At the PBE0-D3(BJ)//ωB97X-D3(BJ) level, the gas-phase reaction MoH2Cp2 + Si(OH)4 → MoH2(OSi(OH)3)Cp + CpH (second reactant: a molecular model of a silanol, in a model with no Si-H; surface modeled: silica) (remark: not checked against measurements; the saddle lies below the separated products; part of the path wasn't followed, so the barrier may be higher) shows an activation enthalpy at 298 K relative to the separated reactants on the singlet surface of 141.6 kJ/mol.